First-principles data

Q: What does optB86b-vdW on r2SCAN geometries give for In on Ti's site in Ti5Si3 (P63/mcm) (the lowest of the inequivalent sites) (remark: not checked against measurements)?
A: The dissolution energy of In with elemental bulk In and Ti as reference states is 1.84 eV.

Q: What does HSE06 ΔSCF on r2SCAN geometries give for an In atom (neighbours O at 2.05, 2.09, 2.14, 2.18, 2.23 and 2.26 Å; nearest metal In at 3.06 Å; 2.78 Å from the defect) at interstitial H (charge +1; as a hydroxyl; nearest metals Zn at 2.5 Å, In at 2.7 Å, In at 2.8 Å, In at 2.8 Å and In at 3.4 Å) in a-In–Ga–Zn–O with cation ratio In:Ga:Zn = 10:1:1 (remark: not checked against measurements; a learned potential made the glass; without the cell's charged background, about 0.2 eV higher per unit of positive charge)?
A: The ΔBE(In 3d) relative to the In mean in the defect-free film is -0.37 eV.

Task: estimate the harmonic transition-state theory on rev-vdW-DF2 result for the reaction Ru(CH2CHCHCH2)(CO)3* → Ru(CH2CHCHCH)(CO)3* + H* on Ru(0001) precovered with 7.5 CO per nm² (1.59 nm² cell) (remark: this method missed its lab check on clean surfaces' barriers; may be too fast, as any rise to the separated fragments isn't counted).
Answer: log10 of the rate constant of the forward reaction in s⁻¹ at 200 °C 5.8, log10 of the rate constant of the forward reaction in s⁻¹ at 300 °C 7.2, log10 of the rate constant of the forward reaction in s⁻¹ at 400 °C 8.1 and log10 of the reactive uptake coefficient at 300 °C, excluding site blocking by the layer 0.0

Task: estimate the r2SCAN on r2SCAN+rVV10 geometries result for a C atom (bonded to 3 H and C; one of 2 alike) of intact adsorbed AlMe2(OiPr) on (0001)-oriented β-Si₃N₄ with 6.0 F per nm² and 6.0 NH per nm² (adsorbed at a surface density of 0.67 × 10¹⁴ per cm²) (remark: at best metastable, as a reacted form is lower).
Answer: ground-state q_Bader(C) 0.10 e, Bader charge on C in the core-hole state, including the charge of the hole -1.07 e and number of electrons gained by the adsorbate on core-hole formation from Bader analysis, which overestimates the charge transfer 0.05